{"formula": "Y2CuFeO6", "sg": "P21/c", "case": "(11-3) surface, ending in O over 3 O", "xc": "r2SCAN+U", "E − E_VBM of occupied surface states [eV]": 0.26, "energy of the lowest unoccupied surface state below the CBM [eV]": 0.11, "direction-averaged surface stress (tensile positive) [N/m]": 2.4}